Calculations on a (11-20) slab of Co2Pd2Ni (space group R3m) (6.5 Å film) with r2SCAN meta-GGA yield a vacuum work function of 4.45 eV.

With HSE06 hybrid DFT, we obtain for a (010) slab of Sc6GeSe2S3 (space group C2/m) (5.6 Å film) a vacuum work function of 2.80 eV.

With HSE06 hybrid DFT, we obtain for a (100)-oriented film of FeGe2 (about 9 Å thick, with Si for the outermost Ge) (remark: doubtful) a vacuum work function of 4.84 eV.

Calculations on a (11-20) slab of CoPd2Ni4 (space group R3m) (5.1 Å film) with GGA-PBEsol yield a vacuum work function of 4.69 eV.

Calculations on the (10-10) surface of Hf5In (space group P-62m) (14.1 Å film) with BEEF-vdW yield a vacuum work function of 3.52 eV.

With GGA-PBEsol, we obtain for a (0001) slab of Rh2Cu2Zn3 (space group R-3m) (6.0 Å film) a vacuum work function of 4.65 eV.

Calculations on a (100) slab of ThRuSi3 (space group I4mm) (8.4 Å film) with r2SCAN meta-GGA yield a vacuum work function of 4.01 eV.

With HSE06 hybrid DFT, we obtain for a (001) slab of NiAl12 (space group Im-3) (3.7 Å film) a vacuum work function of 4.00 eV.